1. low-cristobalite SiO$_2$(101) (single-silanol coverage: 4.9 nm⁻²), band of the O-H stretch of weakly hydrogen-bonded OH bonded to Si (the higher in wavenumber of 2 such; 2 modes per cell) at the reacting site before the step O-HfCl3* + glycol → O-HfCl2(OCH2CH2OH)* + HCl (earlier: HfCl4 binds at O-H and loses Cl as HCl), 1.6 nm² surface cell: r2SCAN+rVV10 (remark: not checked against measurements) infrared intensity per cell for polarization perpendicular to the surface 82 km/mol